Calculated properties

According to HSE06-D3(BJ)//r2SCAN+rVV10, Si2Cl6 adsorbed on a-Si3N4 surface bearing 4.3 NH2 groups and 4.3 NH groups per nm² (cell footprint 1.16 nm²) (remark: not checked against measurements; includes a surface proton's move; one patch of a glass that a learned potential made; the slab has a lower form) has an E_ads of the molecule (negative = bound) of -1.56 eV. According to optB88-vdW//r2SCAN+rVV10, tricarbonyl(trimethylenemethane)ruthenium adsorbed on a full inhibitor layer of 1,2,4-triazole (bound by triazole → C2H2N3* + ½ H2; 5.6 per nm²), less one molecule per cell, on clean TiN(100) surface (cell footprint 1.78 nm²) (remark: not checked against measurements) has an E_ads of the molecule (negative = bound) of -1.02 eV.